RuNi<sub>2</sub>Si<sub>3</sub> (Pmm2) / DFT (r2SCAN) (remark: the magnetic order is undecided) / net magnetic moment 0.04 μB per atom
NiY<sub>3</sub>Sb<sub>3</sub> (P4/nmm) / DFT (r2SCAN) / energy above competing phases 49 meV/atom / states at Fermi level 0.20 per eV per atom
beta-Nb2N (P-31m) / DFT (r2SCAN) / density 8.21 g/cm³ / energy above competing phases -149 meV/atom / cohesive energy 6.94 eV/atom / states at Fermi level 0.37 per eV per atom [measured: Nb2N (hexagonal, P63/mmc): density 8.31 g/cm³ (theoretical density)]
AcNiBi2 (P4/nmm) / DFT-PBEsol / density 10.79 g/cm³ / states at Fermi level 0.70 per eV per atom
ScCoSr<sub>2</sub>PO<sub>3</sub> (P4/nmm) / DFT (r2SCAN) / bulk modulus 106 GPa
Ag<sub>5</sub>LaBa<sub>2</sub>Se<sub>6</sub> (C2/m) / r²SCAN+rVV10 / density 6.52 g/cm³ / energy above competing phases -9 meV/atom / cohesive energy 4.12 eV/atom
CuMg8Hg2MoTe12 (P1) / r²SCAN+rVV10 / formation energy -0.62 eV per atom
Na<sub>12</sub>K<sub>17</sub> (I-43m) / DFT (r2SCAN) / shear modulus 2 GPa / Young's modulus 5 GPa
W5Mo3Se8S16 (C2) / HSE06+D3 / calculated band gap 1.78 eV
Ga<sub>2</sub>ZnBa<sub>2</sub>N<sub>4</sub> (P2<sub>1</sub>/c) / DFT (r2SCAN) / density 6.07 g/cm³ / energy above competing phases 111 meV/atom / cohesive energy 3.90 eV/atom
Ga<sub>24</sub>Th<sub>10</sub>RbCs<sub>4</sub> (Pmm2) / r²SCAN+rVV10 / volume 28.9 Å³ per atom
RbCdBr<sub>3</sub> (rubidium cadmium bromide) (Pnma) / hybrid DFT (HSE06) / calculated band gap 2.62 eV